We ran r²SCAN+rVV10 on Ba2GeTe3 (#15) and found that its field gradient Vzz (Ba) is 2.07 ×10²¹ V/m², its field gradient's asymmetry (Ba) is 0.34, its quadrupole coupling size (Ba) is 11.8 MHz, its highest NQR line (Ba) is 6.03 MHz, its field gradient Vzz (Ge) is -8.73 ×10²¹ V/m² and its field gradient's asymmetry (Ge) is 0.05. We ran r²SCAN on Ta5Rh4Pd (#123) and found that its states at Fermi level with spin-orbit coupling is 0.73 per eV per atom.